Computed values

Crystal  Space group  Case  Functional  Remark  Result
Ge₂MnSc₂  P4/mbm  (100) surface plane, 9.8 Å film  r²SCAN+rVV10  not the ground state; doubtful: it includes the strain energy of another functional's geometry  surface energy 1.83 J/m2
Cu₃O₅Sr₂  Cmmm  S at the O position (S_{O}) (site 2 of 3), 1 in 20  r²SCAN+D3(BJ)-ATM  -  substitution energy 2.28 eV